Calculated properties

* gas-phase EI fragmentation pathway OsOF2 + e⁻ → OsOF + F⁺ + 2e⁻: ωB97M-V//ωB97X-D3(BJ) (remark: not checked against measurements) thermochemical threshold energy at 0 K 22.14 eV
* low-density a-InGaZnO4 containing one V_O, ρ = 4.75 g cm⁻³, realization no. 2 of the 168-atom cell: r2SCAN + transition-state theory (remark: a learned potential made the glass; not checked against measurements) log10 of the defect's diffusivity in cm²/s (at 100 °C, Fermi level at the conduction band minimum, with trapping at charge 0) -27.1, log10 of the defect's diffusivity in cm²/s (at 200 °C, Fermi level at the conduction band minimum, with trapping at charge 0) -21.7, log10 of the defect's diffusivity in cm²/s (at 300 °C, Fermi level at the conduction band minimum, with trapping at charge 0) -18.1, log10 of the defect's diffusivity in cm²/s (at 400 °C, Fermi level at the conduction band minimum, with trapping at charge 0) -15.6
* amorphous HfO2 with 6.7 OH/nm², (cyclopentadienyl)tris(dimethylamido)hafnium adsorbed on a full inhibitor layer of isopropanol (bound by iPrOH + OH* → C3H7O* + H2O; 5.0 per nm²), surface cell area 1.19 nm², p = 10 Pa: transition-state theory on HSE06-D3(BJ)//r2SCAN+rVV10 (remark: not checked against measurements; one patch of a glass that a learned potential made; with estimated vibrations) log10 of the equilibrium fractional coverage by the intact molecule, ignoring reactions (250 °C) -8.3
* one chlorine atom incorporated at the ruthenium lattice site 4.2 Å below the ruthenium/silicon-terminated (110) surface of RuSi with the CsCl-type structure: rev-vdW-DF2 (remark: this method missed its lab check on pure metals) substitution energy (Cl taken from gaseous HCl minus ½ H2, Ru returned to solid Ru) 5.94 eV